Simulation summary

With GGA-PBEsol, we obtain for Fe2CoPd (P4/mmm) (-2.4% uniaxial strain along [001]) a density of states within about 0.2 eV of the Fermi energy of 0.727 states/eV per atom, an average Fermi velocity of 3.360 10⁵ m/s, a near-E_F spin polarization of -60.44 % and a largest local magnetic moment (spin contribution) of 2.794 μB.

Calculations on LaCuOS (lanthanum copper oxysulfide) (P4/nmm) (-1.5% uniaxial strain along [110]) with WC yield a strain energy of 1.516 meV/atom and an applied uniaxial stress (σ > 0 for tension) of -1.969 GPa.

Calculations on BaPb₂Zr₃O₉ (Amm2) (+1% uniaxial strain along [100]) with GGA-PBE yield a calculated lowest direct band-gap energy E_dir of 3.373 eV.

With RPBE, we obtain for Li3LaBi2 (P-3m1) (+2% biaxial strain in the (0001) plane) (remark: without LO-TO splitting) an ω_max(Γ) of 311 1/cm.

Calculations on Ru3Co (Immm) with GGA-PBE yield a density of states within about 0.2 eV of the Fermi energy of 1.387 states/eV per atom, an average Fermi velocity of 2.785 10⁵ m/s, a near-E_F spin polarization of -21.31 % and a largest local magnetic moment (spin contribution) of 0.962 μB.

With DFT-LDA, we obtain for MoZr₂C₂N (P3m1) (remark: doubtful: it includes the strain energy of another functional's geometry) a formation energy of -0.95 eV atom⁻¹.

With SevenNet-l3i5 (machine-learned potential), we obtain for ordered Mg₀.₂₅Zn₀.₇₅Se (Pm3̄m) a lowest ω_opt(Γ) (< 0 if imaginary) of -67.83 1/cm.

Calculations on Zn₃O₂S (Imm2) with GGA-PBE yield a m_e* of 0.13 m₀.

With DFT-LDA, we obtain for Ni₃Cu₃Sn₂ (R3̄m) a density of states within about 0.2 eV of the Fermi energy of 0.430 states/eV per atom.

With GGA-PBE, we obtain for a sheet of Mo4Se7S (-1% biaxial strain in its plane) a harmonic average of the effective mass of holes over crystal directions of 0.668 m₀.

Calculations on Sn₃Ge₃Si₆N₁₆ (P1) (-2.25% biaxial strain in the (010) plane) with r²SCAN (remark: doubtful) yield a harmonic average of the effective mass of holes over crystal directions of 1.531 m₀.

With r²SCAN, we obtain for Hf5NbC6 (C2/m) (-2% biaxial strain in the (001) plane) (remark: doubtful) a strain energy of 19.19 meV/atom.